Simulation summary

Crystal & Space group & System & Functional & Remark & Result \\
\hline
tetragonal CuN2P & I-42d, #122 & molybdenum at the phosphorus position, 25% Mo substitution & HSE06 & - & theoretical maximum bandgap in the neighbourhood of the Fermi energy 0.987 eV; theoretical gap between the highest occupied and lowest unoccupied levels 0.987 eV; cell spin magnetic moment 1 Bohr magnetons \\
trigonal C4NbSi2W & P3m1, #156 & boron at the carbon position (next to 1 Si and 3 W), substitution level 1/16 & r²SCAN+D3(BJ)-ATM & - & ΔE_sub 0.6 eV \\
orthorhombic Br2Li5N & Immm, #71 & neutral bromine self-interstitial, 40-site supercell, all Δμ = 0 relative to the elemental phases & r²SCAN+D3(BJ)-ATM & - & ΔE_f 0.2 eV \\
Ba2AgAuSb2 & P-6m2 & neutral Au vacancy, 24-atom cell & HSE12s & - & near-Fermi-level density of states (DOS, window half-width ≈ 0.4 eV) 0.177 states/eV per atom \\
(110)-oriented tetragonal Rh5SiZn4 surface & P4/mmm, #123 & 8.3 Å slab & r2SCAN & - & E_vac − E_F 4.8 eV \\
Ag4Pt5 & I4/mmm & - & r2SCAN & - & density ρ 16.18 g/cc; mean nearest-neighbour (NN) spacing 2.764 angstrom; unit-cell edge length a 8.430 angstrom; c-axis lattice parameter 4.065 angstrom; avg. distance from Ag to its 12 NNs 2.840 angstrom \\
tetragonal OZr2 & P4_2/mnm, #136 & - & r²SCAN+D3(BJ)-ATM & - & near-Fermi-level density of states (DOS, window half-width ≈ 0.2 eV) 0.457 states/eV per atom \\
monoclinic O2Si & C2, #5 & vanadium at the silicon position (site 4 of 4), 25% V substitution & HSE06 & - & cell spin magnetic moment 1 Bohr magnetons; maximum local spin moment 0.728 Bohr magnetons \\
FeRhCo2N & P2/m & P substituting for N, 1 in 6 & HSE06 & doubtful: it includes the strain energy of another functional's geometry & ΔE_sub 0.9 eV \\
(010)-oriented orthorhombic AsBaCaCdP surface & Cmc2_1, #36 & 8.6 Å slab & BEEF-vdW & doubtful: it includes the strain energy of another functional's geometry & specific surface energy 0.7 J/m2 \\
monoclinic Bi2CeLi3 & C2/m, #12 & - & PBEsol & - & net magnetization 0.2 μ_B/atom \\
In8PAs6Sb & Cm & neutral Sb-on-As antisite (site 5 of 6), 32-atom cell, from the pure elements & r²SCAN+D4 & doubtful: it includes the strain energy of another functional's geometry & ΔE_f 0.4 eV \\
B1 InP & - & hafnium at the indium position, 25% Hf substitution & WC & - & near-Fermi-level density of states (DOS, window half-width ≈ 0.4 eV) 0.294 states/eV per atom \\
tetragonal IrO4Ti & I4_1md, #109 & - & r2SCAN & - & cell volume per atom 11 Å3/atom \\
hexagonal Fe3GaSn2 & P6/mmm, #191 & neutral antisite gallium on the tin sublattice, 36-site supercell, all Δμ = 0 relative to the elemental phases & MACE-MPA-0 (machine-learned potential) & - & ΔE_f -0.4 eV \\
tetragonal MgPd5Zn2 & I4/mmm, #139 & - & HSE06 & - & near-Fermi-level density of states (DOS, window half-width ≈ 0.2 eV) 0.175 states/eV per atom \\